DFT results

crystal	space group	case	theory	shortest Ca–Ge bond length, q = +1 [angstrom]	calcium displacement from the lattice site in the +1 charge state [angstrom]	shortest Ca–Ge bond length, q = 0 [angstrom]	calcium displacement from the lattice site in the 0 charge state [angstrom]	shortest Ca–Ge bond length, q = -1 [angstrom]	calcium displacement from the lattice site in the -1 charge state [angstrom]
zinc-blende GeSi	F-43m	Ca on Si's site	r2SCAN	2.72	1.22	2.69	1.15	2.73	1.12